DFT results

α-cristobalite SiO2(101) with 4.9 single silanols per nm², band of the O-H stretch of OH bonded to Si (3 modes per cell) at the reacting site before the step O-H* + Si(nPr)(OMe)3 → O-Si(nPr)(OMe)2* + MeOH, 1.6 nm² cell by GGA-PBEsol (remark: not checked against measurements) → IR intensity per cell with the field normal to the surface 3.6 km/mol
InGaZnO₄ (amorphous, low density, 4.75 g/cm³), O atom (bonded to 1 In, 1 Ga and 1 Zn at 1.81 to 2.13 Å), defect-free, quenched sample 1 by r²SCAN (remark: such values missed their lab check; a learned potential made the glass) → NQCC C_Q for ¹⁷O 5.54 MHz, quadrupolar asymmetry 0.06